First-principles data

Calculations on the (11-20) facet of Nb4C2SiGe in #187 (6.4 Å thick film) with r2SCAN yield a work function of 3.99 eV.
Calculations on WO2Cl2 in #9 with rVV10 yield an E_f of -1.80 eV per atom. Experiment gives WO2Cl2 (phase not stated) a formation enthalpy of -780 kJ/mol (298 K).
Calculations on La2LuScO6 in #156 with SevenNet-l3i5+D3(BJ) (machine-learned potential) (remark: doubtful: the cell is unstable against strain in DFT) yield a single-crystal elastic constant C11 of 181.6 GPa, a single-crystal elastic constant C12 of 153.1 GPa, a single-crystal elastic constant C13 of 80.25 GPa, a single-crystal elastic constant C33 of 140.5 GPa and a single-crystal elastic constant C44 of 57.21 GPa.
With LDA, we obtain for a neutral arsenic-site vacancy (VAs) (next to 5 Sc and 1 Ti) in Sc4TiAs5 in #87 (40-site supercell, all Δμ = 0 relative to the elemental phases) (remark: doubtful: it includes the strain energy of another functional's geometry) an E_f of 3.52 eV.
With HSE12s, we obtain for the (110) facet of TiVRuSn in #216 (8.9 Å thick film) a density of states N(E) averaged over approximately E_F ± 0.2 eV of 0.142 states/eV per atom, a spin polarization around the Fermi energy of 95.92 % and a largest local magnetic moment (spin contribution) of 2.752 μ_B.
With PBEsol, we obtain for a platinum-on-cobalt substitution (PtCo) (site 2 of 3) in Ti6Co5Cu in #71 (substitution level 1/10) (remark: doubtful: it relaxed to a cell whose proportions differ from the given one's by over 8%) a density of states N(E) averaged over approximately E_F ± 0.4 eV of 1.134 states/eV per atom, a spin polarization around the Fermi energy of 11.07 %, a total magnetic moment per cell of 6.207 μ_B and a largest local magnetic moment (spin contribution) of 0.882 μ_B.
With HSE06, we obtain for ordered LaSi0.875Ge0.125 in #8 a density of states N(E) averaged over approximately E_F ± 0.4 eV of 0.628 states/eV per atom and a mixing enthalpy with respect to Cmcm LaGe and Cmcm LaSi of 2.249 meV per atom.
Calculations on a gadolinium-on-zirconium substitution (GdZr) in ordered Zr0.5Ti0.5Se2 in #10 (substitution level 1/4) with HSE06+D3(BJ) yield a total magnetic moment per cell of 6.902 μ_B and a largest local magnetic moment (spin contribution) of 6.874 μ_B.
With vdW-DF3-opt2, we obtain for AlGaPAs in I-4m2 an average volume per atom of 17.9 Å3/atom.
Calculations on V12ZnHg3N2 in #107 with r2SCAN yield an average volume per atom of 13.3 Å3/atom.
With HSE06, we obtain for a two-dimensional crystal of SrS2O6 a unit cell dimension a of 5.984 angstrom and a thickness between the outermost atoms of 2.856 angstrom.
Calculations on a neutral Pd vacancy (12-fold site) in Pd6SnSb2 in P-62m (27-atom cell, from the pure elements) with PBEsol yield an E_f of 0.96 eV.
With r2SCAN, we obtain for a neutral O vacancy in Ca4PtBiO in I4mm (35-atom cell) a density of states N(E) averaged over approximately E_F ± 0.4 eV of 0.359 states/eV per atom.
Calculations on the (001) facet of Pb2O3 in #14 (7.2 Å thick film) with LDA (remark: doubtful: it includes the strain energy of another functional's geometry) yield a surface energy per unit area of 0.93 J/m².
With MS2, we obtain for a cadmium-on-tin substitution (CdSn) (site 2 of 3) in Mg4Pd2Sn5 in #10 (substitution level 1/15) (remark: doubtful: it includes the strain energy of another functional's geometry) an energy of substitution of 0.02 eV.
With MACE-MPA-0 (machine-learned potential), we obtain for the (10-10) facet of Hf6PtP2 in #189 (6.3 Å thick film) a surface energy per unit area of 1.45 J/m².
Calculations on a selenium-on-chlorine substitution (SeCl) in PrTeCl in #129 (doped with 25% selenium) with HSEsol yield a calculated largest energy gap near the Fermi level of 0.617 eV and a calculated energy gap between occupied and unoccupied states of 0.000 eV.
With HSE06, we obtain for the (110) facet of Ti2MoCu in #225 (6.5 Å thick film) a work function of 4.37 eV.
With HISS+SOC, we obtain for the (110) surface of In2SeS in Pmn21 (7.6 Å film) a calculated bandgap energy of 1.67 eV.
Calculations on HfNb2TiO8 in Cmm2 with MACE-MPA-0 (machine-learned potential) (remark: without LO-TO splitting) yield an ω_max(Γ) of 608 cm^-1.
With OFR2, we obtain for a neutral iron-on-nickel antisite defect (FeNi) in Sr2FeNiO6 in #225 (supercell of 40 atoms) a largest local magnetic moment (spin contribution) of 2.699 μ_B.
Calculations on the (100) facet of MgPt2Si2 in #12 (9.9 Å thick film) with HISS yield a work function of 4.33 eV.
Calculations on Ca7Pd2Au2 in #44 with r2SCAN yield a density of states N(E) averaged over approximately E_F ± 0.4 eV of 0.509 states/eV per atom.
With LDA, we obtain for the (10-10) facet of Cd3S2Te in #186 (3.7 Å thick film) (remark: doubtful: it includes the strain energy of another functional's geometry) a surface energy per unit area of 0.33 J/m².